{"compound": "gas-phase reaction Ru(C2H5)Cp(CO) + Si(OH)3(Si(OH)3) → Ru(Si(OH)3)2(C2H5)Cp(CO)", "system": "second reactant: a molecular model of an oxygen vacancy, which is an Si-Si bond; surface modeled: silica", "method": "r2SCAN-D4//ωB97X-D3(BJ)", "remark": "not checked against measurements", "activation enthalpy at 298 K (from separated reactants, singlet path) [kJ/mol]": 52.2}
{"compound": "gas-phase reaction AlH2(iBu) → AlH + isobutane", "method": "r2SCAN-D4//PBE0-D3(BJ)", "remark": "not checked against measurements", "activation enthalpy at 298 K (one step) [kJ/mol]": 275.5}
{"compound": "the gas-phase reaction Hf(MeCp)2(CH3)2 + Si(NH2)4 → Hf(MeCp)2(CH3)(NH2) + Si(CH3)(NH2)3", "system": "second reactant: a molecular model of an amino group; surface modeled: silicon nitride", "method": "PW6B95-D3(BJ)//ωB97X-D3(BJ)", "remark": "not checked against measurements; another of the model's groups binds in the highest saddle, which may lie too low; part of the path wasn't followed, so the barrier may be higher", "activation enthalpy at 298 K (from separated reactants, singlet path) [kJ/mol]": 63.9}
{"compound": "gas-phase reaction SiMe4 + NH3 → SiMe3(NH2) + CH4", "method": "ωB97M(2)//PBE0-D3(BJ)", "remark": "not checked against measurements; the barrier from the reactants' complex may be much higher", "activation enthalpy at 298 K (one step, from separated reactants) [kJ/mol]": 224.0}